Calculated properties

EuDyCuS3 (Pnma) by r2SCAN+rVV10 (remark: 4f moments left out; the magnetic order is undecided) -> maximum atomic magnetic moment μ_max 6.81 μB, μ_0M_s 0.00 T, E(lowest non-FM order) − E(FM) -1 meV per magnetic atom
Sb5Se5S2 (P-3m1) by r2SCAN+rVV10 -> mass per unit volume 5.62 g/cm³, signed distance to the hull of all other phases (positive above) 82 meV/atom, cohesive energy (E_coh) 3.01 eV/atom, N(EF) 0.29 per eV per atom
chalcopyrite CuGaS2 by r2SCAN meta-GGA -> E_form -0.71 eV/atom
Ag3In2 intermetallic (P-3m1), (20-21) facet by r2SCAN meta-GGA -> surface formation energy 0.75 J m-2
Ti3Sn7O20 (titanium tin oxide) (Cmmm) by r2SCANh (remark: without LO-TO splitting) -> highest Γ-point phonon frequency 792 cm^-1
chalcopyrite MgGeAs2 by r2SCAN meta-GGA -> magnetic moment 0.00 μ_B/atom
Rh3Te2 (Cmcm) by r2SCAN meta-GGA -> magnetic moment 0.00 μ_B/atom
LiInGe2O6 (C2/c) by r2SCAN+rVV10 -> V/N 12.0 A^3/atom
Zr2Zn (I4/mmm), (211) surface by r2SCAN+rVV10 -> electron work function 3.81 eV
Zr4BN (Cmmm), spin-orbit: if heavy by phonons alone in r2SCAN, at 300 K -> intrinsic (phonon-limited) resistivity ρe-ph at T = 300 K (r²SCAN plus SOC correction, if any) 41.49 uOhm cm, r2SCAN electron mean free path at 300 K, including any spin-orbit correction 3.9 nm
Sc3PdGa3 (C2/m) by r2SCAN meta-GGA -> bulk modulus B0 94 GPa
Ba2W2N5 (barium tungsten nitride) (C2/m) by HSE06 hybrid DFT -> magnetic moment 0.00 μ_B/atom
Rb3Se2S (P-62m) by r2SCAN meta-GGA -> mass per unit volume 3.27 g/cm³, signed distance to the hull of all other phases (positive above) -1 meV/atom, cohesive energy (E_coh) 2.81 eV/atom
KNaEuNbO5 (P4/nmm) by HSE06 hybrid DFT (remark: without scattering by spins) -> lattice thermal conductivity κa at 300 K (Boltzmann transport, HSE06 hybrid functional) 3.32 W/(m K), lattice thermal conductivity along the b axis at 300 K from the Boltzmann transport equation with HSE06 3.32 W/(m K), lattice part of the thermal conductivity parallel to c at 300 K (Boltzmann transport theory, HSE06 hybrid DFT) 2.17 W/(m K), direction-averaged LTC in the isotopically pure limit at 300 K (phonon BTE at the HSE06 level) 2.94 W/(m K), largest principal value of the lattice thermal conductivity tensor at 300 K (HSE06, phonon BTE) 3.32 W/(m K)
Na2AuAs (sodium gold arsenide) (Cmcm) by rev-vdW-DF2 -> mass per unit volume 5.87 g/cm³, signed distance to the hull of all other phases (positive above) -73 meV/atom
AgZn2GaSe4 (silver zinc gallium selenide) (Cm) by r2SCAN+rVV10 -> BTE-calculated LTC along the a axis at 300 K using r2SCAN 1.27 W/(m K), lattice thermal cond. κ_latt ∥ b (T = 300 K, r2SCAN, Boltzmann eq.) 1.74 W/(m K), κL along c at 300 K (r2SCAN-BTE) 1.20 W/(m K), phonon MFP at 50% of cumulative κL at 300 K from the Boltzmann transport equation with r2SCAN 7.8 nm, isotopically pure average lattice thermal conductivity at 300 K (r2SCAN, BTE) 1.41 W/(m K), Γ_4ph/Γ_total of heat-carrying phonons at 300 K (r2SCAN, BTE) 26.0 %
Ti2SnO6 (P-31m) by r2SCAN, of the electrons alone, at long wavelengths -> optical anisotropy Δn 0.272, refr. index 2.378
Li5NiMn2O8 (C2/m) by r2SCAN+U -> bulk modulus B0 129 GPa
LiCuIn2Se4 (I-4) by AMSET without the carriers' screening of phonons (r2SCAN's bands fitted to HSE06's, with spin-orbit coupling) -> n-type carrier mobility at 900 K computed with AMSET 84 cm²/(V s), AMSET-calculated power factor (PF) at 900 K, maximised over electron concentration 5.9 μW/(cm K²), Seebeck coefficient calculated with AMSET at 900 K and an electron concentration of 10¹⁹ cm⁻³ -219 μV/K, maximum n-type thermoelectric figure of merit at 900 K for an assumed κL 0.41, electron drift mobility along the second-best axis at T = 900 K from AMSET 86 cm²/(V s), polar optical phonon scattering rate of electrons in the pure crystal at 900 K 99.5 per ps
Hf3Pd4Si4 (hafnium palladium silicide) (Immm) by r2SCAN meta-GGA -> modulus of rigidity (G) 93 GPa, Young's modulus 238 GPa
CaScPd2 intermetallic (P4/mmm) by r2SCAN meta-GGA -> E_form -0.81 eV/atom
Er3TlS (erbium thallium sulfide) (Pnma) by r2SCAN meta-GGA -> mass per unit volume 9.82 g/cm³, signed distance to the hull of all other phases (positive above) 8 meV/atom, N(EF) 0.48 per eV per atom
Sr3Ta6Si4O26 (P-62m) by HSE06 hybrid DFT -> theoretical minimum direct band gap 4.70 eV, theoretical band gap with SOC 4.67 eV, mass per unit volume 5.87 g/cm³, signed distance to the hull of all other phases (positive above) 4 meV/atom
Cu3TaTe2Se2 (Cmm2) by a calculation of effective masses (r2SCAN on HSE06's structure, without spin-orbit coupling) -> energy separation between the VBM and the opposite-spin valence band edge 0.00 eV
ZrSnO4 (zirconium tin oxide) (P2/c) by r2SCANh -> theoretical minimum direct band gap 5.30 eV, theoretical band gap with SOC 5.12 eV, mass per unit volume 6.26 g/cm³, signed distance to the hull of all other phases (positive above) 40 meV/atom
Sc2(SeO3)2(SeO4) (P21/c) by r2SCANh (remark: without LO-TO splitting) -> highest Γ-point phonon frequency 985 cm^-1
Ca2HoTaO6 (P21/c), (111) surface by r2SCAN meta-GGA -> surface formation energy 1.32 J m-2
Cu6MoO8 (copper molybdenum oxide) (R-3) by r2SCAN+U -> magnetic moment 0.00 μ_B/atom
YScO2 (R-3m) by r2SCAN, with independent particles -> optical constant k of the film at 365 nm 0.75, film n at 365 nm 1.74
DyFe4Si2 (Pnnm) by r2SCAN meta-GGA -> E_form -0.40 eV/atom
MgHgTe2 (I-42d), temperature: 300, mass of: Mg, mass: 200.6 by Boltzmann equation in r2SCAN, with Mg's mass set to 200.6 -> directionally averaged κL at 300 K from the r2SCAN phonon BTE with one element's mass altered 1.15 W/(m K), largest principal value of the r2SCAN BTE lattice thermal conductivity tensor at 300 K with the mass of one element artificially altered 1.18 W/(m K), r2SCAN BTE phonon thermal conductivity κph in the direction of poorest heat conduction at 300 K, with one element assigned a different mass 1.14 W/(m K), r2SCAN-BTE phonon thermal conductivity anisotropy factor (highest/lowest direction) at 300 K after changing the atomic mass of one element 1.03, direction-averaged κL at 300 K without isotope scattering (r2SCAN phonon BTE, modified atomic mass for one element) 1.16 W/(m K), r²SCAN BTE mode-averaged phonon linewidth normalized by frequency at 300 K with mass substitution on one element 3.62 %
LaZrTa3O11 (lanthanum zirconium tantalum oxide) (C2) by HSE06 hybrid DFT -> theoretical band gap Eg 4.96 eV